B2Al4N3As3 [Cm] by r2SCAN meta-GGA → density of states within about 0.4 eV of the Fermi level 0.169 states/eV per atom
AgPt$_6$Sc [P4/mmm, no. 123] by r2SCAN meta-GGA → density of states within about 0.2 eV of the Fermi level 0.905 states/eV per atom, shear modulus (Hill average) 79.09 GPa, Young's modulus (Hill average) 211.6 GPa, elastic constant C11 294.3 GPa, elastic constant C12 181.3 GPa, elastic constant C13 176.5 GPa